Calculated properties

BaSrSbI (R3m), Sn substituting for Sb, 1 in 7 | HSE06 | calculated largest gap near E<sub>F</sub>: 0.723 eV | calculated energy of the lowest unoccupied state relative to the highest occupied state: 0.723 eV | total spin magnetic moment of the cell: 1 μB | largest atomic spin magnetic moment: 0.288 μB
vacancy-ordered double perovskite cesium tellurium chloride (111) (Fm-3m), film 6.0 angstroms in thickness | r²SCAN | ionization energy: 6.20 eV
orthorhombic Ga<sub>4</sub>LaSc<sub>2</sub> (001) (Immm), film 8.8 angstroms in thickness | HSE06 | near-Fermi-level density of states (DOS, window half-width ≈ 0.2 eV): 0.354 states/eV per atom
Cu3Au-type Pt<sub>3</sub>Ti (311), film 7.1 angstroms in thickness | r²SCAN | γ<sub>surf</sub>: 2.32 J/m^2
tetragonal BiSeY (P4/nmm), sulfur substitutional on selenium, x_S = 12.5% | LAK (remark: doubtful: the k-mesh, or the interpolation on it, may be too coarse) | near-Fermi-level density of states (DOS, window half-width ≈ 0.4 eV): 0.088 states/eV per atom
monoclinic AlAsIn<sub>3</sub>N<sub>3</sub> (Pm), neutral indium vacancy defect (site 3 of 3), 32-site supercell, all Δμ = 0 relative to the elemental phases | r²SCAN | E<sub>form</sub>: 1.83 eV
orthorhombic CuSc<sub>2</sub>Si<sub>3</sub> (Fmmm), titanium substitutional on scandium (next to 2 Cu and 10 Si), 1 of 12 replaced | PET-OMAD-S (machine-learned potential) | ΔE<sub>sub</sub>: 0.90 eV
tetragonal CrZnZr<sub>2</sub> (110) (P4/mmm), film 9.2 angstroms in thickness | BEEF-vdW | near-Fermi-level density of states (DOS, window half-width ≈ 0.2 eV): 1.034 states/eV per atom | spin polarization ratio near the Fermi energy: -37.02 % | largest atomic spin magnetic moment: 2.704 μB